DFT results

Q: What does transition-state theory on RPBE//r2SCAN+rVV10 give for the etch step (*Ge)3GeCl + HCl(g) → (*Ge)2GeCl2 + *GeH (HCl breaking the Ge-Ge back bond) on hydrogen-terminated germanium (111) with one Ge-H bond per top-layer atom (1.25 nm² cell) (remark: r2SCAN+rVV10 missed its lab check on barriers)?
A: The decadic logarithm of the barrier-crossing frequency per vacant site in s⁻¹ from the gas at 1 Torr and 25 °C is -35.7, the decadic logarithm of the barrier-crossing frequency per vacant site in s⁻¹ from the gas at 1 Torr and 250 °C is -19.1 and the decadic logarithm of the barrier-crossing frequency per vacant site in s⁻¹ from the gas at 1 Torr and 600 °C is -10.1.

Q: What does LAK on r2SCAN geometries give for a Ga atom (bonded to 4 O; 3.65 Å from the defect) at an O vacancy holding one H (charge +1; as H on metal; the missing O was bonded to 2 Ga and 1 Zn; nearest metals Ga at 1.8 Å, Zn at 2.0 Å, Ga at 3.1 Å, Ga at 3.5 Å and Zn at 3.6 Å) in amorphous Ga-Zn oxide (Ga:Zn = 1:1) (remark: such values missed their lab check; a learned potential made the glass)?
A: The gallium-71 quadrupolar coupling C_Q is -9.2 MHz.

Task: estimate the r2SCAN molecular dynamics result for the recoil ejection of F from the surface of (0001)-oriented fluorinated α-Al<sub>2</sub>O<sub>3</sub> with a bridging-F coverage of 15.3 nm⁻² (kick 25° from the outward normal at a random open azimuth to the F atom, which has 2 F-Al bonds to the surface and is outermost, 1.37 nm² cell at 0 K, one trajectory after a recoil of 9.549 eV).
Answer: pull-back force on F at 67.68 fs 0.28 eV/Å

Q: What does PBE0-D3(BJ)/SMD//B3LYP-D4 give for aqueous OH⁻-mediated cleavage of Si-O in SiF<sub>3</sub>-OAl(OH)<sub>3</sub>⁻, a cluster mimicking Al silicate (3 further explicit waters, etchant at 1 mol/L, associative path) (remark: this method missed its lab check; continuum solvation is poor at so high a charge; includes the metal's uptake of water; the metal may hold too few waters; forms with a further bridge, which can be much lower, were left out)?
A: The ΔG of adduct intermediate IM4 with respect to the separate reactants at 25 °C is 26.8 kJ/mol, the Gibbs free energy of the fifth intermediate (adduct) relative to the separated reactants at 25 °C is 2.1 kJ/mol, the ΔG(TS6, Si–O cleavage) vs. separated reactants at 25 °C is 18.1 kJ/mol and the product-complex free energy at 25 °C, referenced to the free reactants is -22.3 kJ/mol.